DFT results

Within HSE06, a (110) slab of B1 NpTe (10.8 Å slab) (remark: doubtful) is found to have a density of states within about 0.2 eV of the Fermi energy of 0.538 states/eV per atom.
The (001) surface of TiCoAl in Cmcm (8.0 Å film) was studied in r2SCAN, where its density of states within about 0.2 eV of the Fermi energy equals 0.750 states/eV per atom.
Within HSE12, a (110) slab of Ga2In3Te5 in I4/mmm, tetragonal (6.1 Å slab) (remark: doubtful) is found to have a density of states within about 0.2 eV of the Fermi energy of 0.299 states/eV per atom.
Within HSE06, the (010) surface of FeIr3Zn2 in Cmmm (6.3 Å film) is found to have a density of states within about 0.2 eV of the Fermi energy of 0.345 states/eV per atom, a spin polarization near the Fermi level of 6.87 % and a highest spin magnetic moment among all atomic sites of 3.689 μ_B.